{"compound": "NaLi2Ni2O4", "space_group": "C2/m", "method": "DFT-r2SCAN", "D_calc [g cm⁻³]": 3.90, "energy relative to competing phases [meV per atom]": 20, "cohesion energy [eV atom⁻¹]": 4.30, "electronic DOS g(E_F) [per eV per atom]": 0.25}
{"compound": "magnesium indium sulfide", "space_group": "Pnma", "method": "r2SCAN+rVV10", "D_calc [g cm⁻³]": 4.11, "cohesion energy [eV atom⁻¹]": 3.79, "experiment": "MgIn2S4 (spinel, Fd-3m): density 4.132 g/cm³ (X-ray density)"}